the conversion of adsorbed CH<sub>2</sub>C(O)CHCHC(CC)CC and adsorbed oxygen into adsorbed CH<sub>2</sub>C(O)CHCC(CC)CC and adsorbed OH on Ru(10-11) was studied in rev-vdW-DF2 (remark: not checked against measurements), where its reaction energy relative to isolated adsorbed species, without coadsorbate interactions equals 0.66 eV.
the reaction MoCp(CO)2(NO)* → Mo(CO)2(NO)* + (Cp)* on Mo(321) was studied in optB88-vdW//rev-vdW-DF2 (remark: this method puts whole depositions too far uphill), where its reaction energy relative to isolated adsorbed species, without coadsorbate interactions equals -0.64 eV.